Q: What does DFT-r2SCAN give for TlClO3 (R3m) (remark: signs depend on the cell's orientation)?
A: The piezoelectric strain coefficient d15 is -27.4 pC/N, the piezoelectric strain coefficient d22 is 0.3 pC/N, the piezoelectric strain coefficient d31 is 9.2 pC/N and the piezoelectric strain coefficient d33 is -38.5 pC/N.

Task: estimate the r2SCAN+U and HSE06 result for CaLa3Co2O8 (Cm, monoclinic) (remark: signs depend on the cell's orientation).
Answer: piezoelectric strain coefficient d11 2.2 pC/N, piezoelectric strain coefficient d12 -1.0 pC/N, piezoelectric strain coefficient d13 -1.0 pC/N, piezoelectric strain coefficient d15 1.2 pC/N, piezoelectric strain coefficient d24 -2.0 pC/N and piezoelectric strain coefficient d26 1.8 pC/N

Task: estimate the DFT-r2SCAN result for Hf3O3N2 (Cm, monoclinic) (remark: signs depend on the cell's orientation).
Answer: piezoelectric strain coefficient d11 -0.2 pC/N, piezoelectric strain coefficient d12 0.3 pC/N, piezoelectric strain coefficient d13 0.6 pC/N, piezoelectric strain coefficient d15 0.5 pC/N, piezoelectric strain coefficient d24 1.2 pC/N and piezoelectric strain coefficient d26 1.7 pC/N

Q: What does r2SCAN+rVV10 and r2SCAN give for AgMg2InSe4 (I-42m) (remark: signs depend on the cell's orientation)?
A: The piezoelectric strain coefficient d14 is -10.2 pC/N and the piezoelectric strain coefficient d36 is -10.5 pC/N.

Task: estimate the r2SCAN+rVV10 and r2SCAN result for Mg4Se3S (Pmn2_1, orthorhombic) (remark: signs depend on the cell's orientation).
Answer: piezoelectric strain coefficient d15 10.4 pC/N, piezoelectric strain coefficient d24 10.5 pC/N, piezoelectric strain coefficient d31 5.4 pC/N, piezoelectric strain coefficient d32 5.5 pC/N and piezoelectric strain coefficient d33 -11.9 pC/N

Q: What does r2SCAN+rVV10 and r2SCAN give for titanyl fluoride (C222_1, orthorhombic) (remark: signs depend on the cell's orientation)?
A: The piezoelectric strain coefficient d14 is 6.1 pC/N, the piezoelectric strain coefficient d25 is 7.4 pC/N and the piezoelectric strain coefficient d36 is -23.8 pC/N.

Task: estimate the DFT-r2SCAN result for Nd3AgSiS7 (P6_3, hexagonal) (remark: signs depend on the cell's orientation).
Answer: piezoelectric strain coefficient d14 4.2 pC/N, piezoelectric strain coefficient d15 7.3 pC/N, piezoelectric strain coefficient d31 4.9 pC/N and piezoelectric strain coefficient d33 -8.5 pC/N

Task: estimate the DFT-r2SCAN result for copper cadmium germanium sulfide (I-42m, tetragonal) (remark: signs depend on the cell's orientation).
Answer: piezoelectric strain coefficient d14 -6.7 pC/N and piezoelectric strain coefficient d36 -3.4 pC/N